Simulation summary

Within DFT-r2SCAN, the Te–vacancy pair moving on the Si sublattice in 4H-carborundum (path: the lowest for long-range travel within one plane, charge +1) (remark: a rival form or path lies close; the supercell may bias an open shell's anisotropy; not checked against measurements) is found to have a slope of migration energy vs. tensile biaxial strain in the (001) plane of -319 meV/%, a lowest (signed) strain coefficient of the migration energy among orientations, under uniaxial tension along [100] of -204 meV/% and a highest change in migration barrier per unit tensile strain over all orientations, uniaxial stress along [100] of 5 meV/%.

the gas-phase dissociative electron attachment e⁻ + TaHCl2 → TaCl2 + H⁻ was studied in B2GP-PLYP-D3(BJ)//ωB97X-D3(BJ) (remark: not checked against measurements; a ground state's spin is unsure), where its thermochemical reaction threshold ΔE(0 K) equals 2.50 eV.

Within transition-state theory on optB88-vdW//r2SCAN+rVV10, the reaction O-H* + MoCl5 → O-MoCl4* + HCl at a full inhibitor layer of trimethoxy(propyl)silane (bound by Si(nPr)(OMe)3 + H* → SiC5H13O2* + CH4O; 2.3 per nm²) on monoclinic ZrO₂(-111), hydroxylated (4.5 bridging OH per nm²) (1.33 nm² cell, gas at 10 Pa) (remark: not checked against measurements; a higher saddle may lie on the way; from a constrained structure, not a true saddle; with estimated vibrations) is found to have a decadic logarithm of the rate coefficient in s⁻¹ for reaction out of the adsorbed state at 400 °C of -9.0.

One carbon atom captured by a single vacancy in ruthenium metal (space group P6₃/mmc) (vacancies in equilibrium, under 1 bar each of CH4 and H2, if no compound forms) was studied in r2SCAN+rVV10 on rescaled r2SCAN geometries (remark: not checked against measurements), where its log10 of the carbon solubility (atoms per host atom) at 100 °C equals -54.2, its log10 of the carbon solubility (atoms per host atom) at 400 °C equals -27.3 and its log10 of the carbon solubility (atoms per host atom) at 800 °C equals -14.6.

Within DFT-PBEsol, rutile-type TiO₂ with 2 substitutional Al on the Ti sublattice and 1 vacancy on the O sublattice per 16-formula-unit cell (lowest arrangement found, (110) film strained 50% of the way to the lattice of IrO2, space group Cm) (remark: not checked against measurements; the rutile cell can't hold a distortion that may lower it; for one orientation of the dopants) is found to have a lowest optical phonon frequency at q = 0 (47-atom cell, no non-analytic correction) of 70 1/cm and a maximum zone-center optical frequency ω_max for the 47-atom cell excluding LO-TO splitting of 873 1/cm.

Within DFT-r2SCAN, one additional Na atom in an amorphous SiOₓ network with x = 1.5 (charge +1, mean over cells' lowest sites) (remark: this method missed its lab check; the glass is a bond-switching model) is found to have a nearest-neighbour distance from Na of 2.46 angstrom.

Within DFT-PBEsol, wurtzite AlN co-doped with Zn (16.7% of cation sites) and Ti (16.7% of cation sites) ((0001) film at +3% biaxial strain, one quasi-random Al32Zn8Ti8N48 cell, single domain) (remark: the same calculation in r2SCAN+rVV10 missed its lab check) is found to have a substrate-clamped piezoelectric constant d33,f in the out-of-plane direction of 15.27 pm/V.

Within DFT-r2SCAN, fcc Cu(111) leads across roughly 10 Å of liquid-quenched TiN (the lowest in energy of 3 small samples, listed from the bottom up, close-packed rows parallel, the two leads aligned) (remark: this method missed its lab check; a learned potential made the glass) is found to have an unrelaxed work of separation at the weakest rigid cut of 2.14 J/m², a relaxed work of separation at the weakest rigid cut of 1.60 J/m², a rigid-cut work of separation, lower Cu/TiN of 2.14 J/m² and an unrelaxed separation work between the TiN and the overlying Cu of 2.29 J/m².

diffusion of the Al vacancy along the (101)[010] symmetric tilt grain boundary in θ-CuAl2 was studied in DFT-PBEsol (remark: not checked against measurements; a lower structure of the clean boundary exists), where its point-defect segregation energy from bulk CuAl₂ (negative if exothermic) equals -0.58 eV.

Within RPBE//rev-vdW-DF2, Ir(CH3C(O)CC(CH3)O)(acac)2 adsorbed on Ir(111) precovered with 15.5 Si per nm² (1.61 nm² cell, acac: acetylacetonate) (remark: the same calculation in rev-vdW-DF2 missed its lab check on clean surfaces; an adsorbed state may be short-lived; it binds differently on the clean surface) is found to have an adsorption energy relative to that on the clean surface (positive = destabilized) of -0.55 eV.

Within r2SCAN+SOC + Boltzmann transport with a constant relaxation time, ZrMoGe (space group Pnma) (r2SCAN structure, axes b < a < c) (remark: the same calculation in r2SCAN missed its lab check on Hall coefficients for a constant mean free path; a component's sign depends on the scattering that is assumed) is found to have a low-field Hall coefficient R_0 for H ∥ a at T = 295 K of -0.028 ×10⁻¹⁰ m³/C, a 295 K ordinary Hall coeff. (low field, B along b, − for electrons, + for holes) of -6.32 ×10⁻¹⁰ m³/C, a low-field ordinary Hall coefficient R_H at 295 K for B ∥ c of 0.742 ×10⁻¹⁰ m³/C and a directional mean of the ordinary Hall coefficient for ω_cτ ≪ 1 at 295 K (R_H < 0 for electrons) of -1.87 ×10⁻¹⁰ m³/C.

Within ωB97X-D3(BJ), gaseous Ir(hfac)⁻ (doublet, anion of: (hexafluoroacetylacetonato)iridium) is found to have a central atom–ligand distance d(Ir–O) of 1.990 angstrom and a θ_O-Ir-O of 109 °.

Within ωB97M-V/SMD//B3LYP-D4, the second intermediate in the aqueous oxidation of the In-P bond of In(OH)2(H2O)-PH2 (a cluster model of InP) by H2O2 (3 further explicit waters, etchant at 1 mol/L, multistep oxidation; at this point: with the bond whole and no new group other than water on the metal after the oxidant has split) is found to have an In–P(leaving group) Wiberg bond index of 0.68, an IAO charge on the central In atom of 1.37 e and an IAO partial charge of the leaving phosphorus atom of 0.84 e.

Ge-Si bond breaking by F⁻(aq) in SiGe modeled as a Ge(SiH₃)(OH)₂-SiH₃ cluster (6 further explicit waters, etchant at 1 mol/L, an alternative to the lowest path found, associative path) was studied in ωB97M-V/C-PCM//B3LYP-D4 (remark: this method missed its lab check; rough, as a constrained structure stands in for a saddle; ωB97M-V's barriers for Ge and SiGe are far above those from measured etch rates), where its Gibbs free energy barrier at 25 °C (largest rise from the reactants or any preceding minimum) equals 115.9 kJ/mol.

MoO₂Cl₂/β-Mo₂N(001) (mixed Mo/N termination) was studied in rev-vdW-DF2 (remark: this method missed its lab check), where its adsorption energy ΔE_ads (exothermic negative) equals -5.44 eV and its ΔE_form (ref. Mo(s), HCl(g), H₂O(g), H₂(g)) equals -5.95 eV.

Within DFT (LDA), wurtzite Al₀.₆₇Sc₀.₃₃N with Mg on 6.25% of the cation sites and compensating vacancies on 2.08% of the N sites (stress-free, one quasi-random Al29Sc16Mg3N47 cell, single domain) (remark: not checked against measurements) is found to have a piezoelectric coefficient e33 of 3.05 C/m2, a piezoelectric coefficient e31 of -0.74 C/m2, a piezoelectric coefficient e15 of -0.27 C/m2 and an e31,f piezoelectric coefficient of a substrate-clamped film of -3.26 C/m2.